With hybrid DFT (HSE06), we obtain for Li on Ga's site next to S on O's site in beta-Ga2O3 [C2/m] (in its lowest form at each charge) (remark: not checked against measurements) a change in formation energy at a hydrostatic volume change of -1.5% (charge 0) of 129 meV, a change in formation energy at a hydrostatic volume change of +1.5% (charge 0) of -144 meV, a change in formation energy at -2% biaxial strain in the (001) plane (charge 0) of 128 meV, a change in formation energy at +2% biaxial strain in the (001) plane (charge 0) of -234 meV and a change in formation energy at +1% strain under uniaxial stress along [100] (charge 0) of -60 meV.

With hybrid DFT (HSE06), we obtain for niobium incorporated on the indium sublattice in zinc-blende InP (lowest-energy structure taken separately for each charge) a change in formation energy at a hydrostatic volume change of -1.5% (charge +1, Fermi level at the valence band top) of -18 meV, a change in formation energy at a hydrostatic volume change of +1.5% (charge +1, Fermi level at the valence band top) of 18 meV, a change in formation energy at -2% biaxial strain in the (001) plane in the most favourable orientation (charge +1, Fermi level at the valence band top) of 11 meV, a change in formation energy at +2% biaxial strain in the (001) plane in the most favourable orientation (charge +1, Fermi level at the valence band top) of 124 meV, a change in formation energy at -1% strain under uniaxial stress along [110] in the most favourable orientation (charge +1, Fermi level at the valence band top) of 37 meV and a change in formation energy at +1% strain under uniaxial stress along [110] in the most favourable orientation (charge +1, Fermi level at the valence band top) of 33 meV.